DFT results

We ran ωB97M-V//ωB97X-D3(BJ) on the gas-phase ion-pair formation e⁻ + Si(SiMe3)F3 → Si(SiMe3)F2⁺ + F⁻ + e⁻ (remark: not checked against measurements) and found that its thermochemical threshold Eth(0 K) is 10.09 eV.